Computed values

When a rocksalt hafnium(III) nitride(001) slab (Fm3̄m) (4.5 Å slab) is calculated with GGA-PBEsol (remark: doubtful: it includes the strain energy of another functional's geometry), the surface formation energy is 1.80 J/m2.

We ran DFT-LDA on ordered ZnSi₀.₇₅Ge₀.₂₅N₂ (P1) and found that its computed electronic band gap is 2.84 eV.

We ran GGA-PBE on the (11-20) surface of InGa3As2Sb2 (P3m1) (10.7 Å film) and found that its surface formation energy is 0.28 J/m2.

We ran r²SCAN on a B1 aluminium nitride(110) slab (21.5 Å slab) and found that its surface formation energy is 3.55 J/m2.

When TiGeO4 (P63mc) is calculated with DFT-LDA (remark: doubtful: it includes the strain energy of another functional's geometry), the ΔH_mix relative to TiO₂ (P63/mmc) and GeO₂ (P63/mmc) is -78.61 meV per atom.

When a RhCo(112̄0) slab (P6̄m2) (7.8 Å slab) is calculated with GGA-PBE, the DOS within ~0.2 eV of EF is 1.399 states/eV per atom, the spin polarization near EF is -28.74 % and the maximum local spin moment is 2.087 μ_B.

We ran GGA-PBE on a Ta₂NbC₃(101̄0) slab (P3̄m1) (10.8 Å slab) and found that its E_vac − EF is 4.28 eV.

We ran r²SCAN on SnGe2Si5 (Pm) and found that its mean atomic volume is 22.4 Å^3/atom.